Simulation summary

1. triclinic YbBe2H6 in P-1: r²SCAN ⟨V_Bader⟩(Yb) 16.3 Å³, ⟨V_Bader⟩(Be) 2.1 Å³, ⟨V_Bader⟩(H) 10.7 Å³
2. tetragonal Mg2CoIn8 in P4/mmm: r²SCAN ⟨V_Bader⟩(Mg) 8.2 Å³, ⟨V_Bader⟩(Co) 15.8 Å³, ⟨V_Bader⟩(In) 27.2 Å³
3. rhombohedral Na3La3SnS8 in R-3m: r²SCAN+rVV10 ⟨V_Bader⟩(Na) 9.4 Å³, ⟨V_Bader⟩(La) 21.4 Å³, ⟨V_Bader⟩(Sn) 15.2 Å³, ⟨V_Bader⟩(S) 34.3 Å³
4. monoclinic Cr2VS4 in Cm: r²SCAN ⟨V_Bader⟩(Cr) 9.6 Å³, ⟨V_Bader⟩(V) 10.0 Å³, ⟨V_Bader⟩(S) 21.7 Å³
5. tetragonal Sr(PF6)2 in P-4m2: r²SCAN+rVV10 ⟨V_Bader⟩(Sr) 15.8 Å³, ⟨V_Bader⟩(P) 2.2 Å³, ⟨V_Bader⟩(F) 14.3 Å³
6. Nb2InC MAX phase: r²SCAN ⟨V_Bader⟩(Nb) 14.4 Å³, ⟨V_Bader⟩(In) 23.0 Å³, ⟨V_Bader⟩(C) 11.4 Å³
7. orthorhombic Nb4Fe3Si5 in Amm2: r²SCAN ⟨V_Bader⟩(Nb) 14.0 Å³, ⟨V_Bader⟩(Fe) 12.0 Å³, ⟨V_Bader⟩(Si) 13.6 Å³
8. monoclinic Sr2Sb2O2Te3 in C2/m: r²SCAN+rVV10 ⟨V_Bader⟩(Sr) 18.8 Å³, ⟨V_Bader⟩(Sb) 24.1 Å³, ⟨V_Bader⟩(O) 15.6 Å³, ⟨V_Bader⟩(Te) 41.8 Å³
9. orthorhombic Ta2NbRuPt2 in Pmma: r²SCAN ⟨V_Bader⟩(Ta) 13.4 Å³, ⟨V_Bader⟩(Nb) 13.5 Å³, ⟨V_Bader⟩(Ru) 17.4 Å³, ⟨V_Bader⟩(Pt) 19.6 Å³
10. monoclinic CmNbO4 in P2/c: r²SCAN average Bader volume of Cm 16.2 Å³, ⟨V_Bader⟩(Nb) 9.5 Å³, ⟨V_Bader⟩(O) 13.1 Å³
11. PrRu2B2 in Fddd: r²SCAN ⟨V_Bader⟩(Pr) 19.4 Å³, ⟨V_Bader⟩(Ru) 17.6 Å³, ⟨V_Bader⟩(B) 10.0 Å³
12. tetragonal Ce2Ni5C3 in P4/mbm: r²SCAN ⟨V_Bader⟩(Ce) 19.1 Å³, ⟨V_Bader⟩(Ni) 13.3 Å³, ⟨V_Bader⟩(C) 9.8 Å³